First-principles data

Crystal & Case & Method & Remark & ΔE$_B$(Ga 1s, initial state) with respect to the pristine-film Ga average [eV] & Initial-state Ga 1s core-level shift (CLS) from the same atom's binding energy in the pristine structure [eV] \\
\hline
a-InGaZnO$_4$ at a low density of 4.75 g/cm³ & Ga atom (bonded to 4 O; 3.94 Å from the defect) at an O vacancy holding two H (charge 0; as two H on metals; the missing O was bonded to 1 Ga and 2 Zn; nearest metals Ga at 1.8 Å, Zn at 2.0 Å, Zn at 2.8 Å, In at 2.9 Å and Ga at 3.7 Å) & r2SCAN meta-GGA & not checked against measurements; a learned potential made the glass; with the core hole its sign may differ & -0.02 & -0.24 \\
amorphous Ga$_2$O$_3$ & Ga atom (bonded to 5 O; 2.67 Å from the defect) at an O vacancy (charge +2; the missing O was bonded to 3 Ga; nearest metals Ga at 2.2 Å, Ga at 2.4 Å, Ga at 2.7 Å, Ga at 3.4 Å and Ga at 3.5 Å) & r2SCAN meta-GGA & not checked against measurements; a learned potential made the glass; without the cell's charged background, about 0.2 eV higher per unit of positive charge; with the core hole its sign may differ & 0.03 & -0.14 \\
amorphous In-Ga oxide (In:Ga = 1:1) & Ga atom (bonded to 4 O; 2.99 Å from the defect) at an O vacancy holding one H (charge +1; as H on metal; the missing O was bonded to 1 In and 2 Ga; nearest metals Ga at 1.8 Å, In at 2.0 Å, Ga at 2.7 Å, Ga at 3.0 Å and In at 3.2 Å) & r2SCAN meta-GGA & not checked against measurements; a learned potential made the glass; without the cell's charged background, about 0.2 eV higher per unit of positive charge; with the core hole its sign may differ & -0.10 & 0.00 \\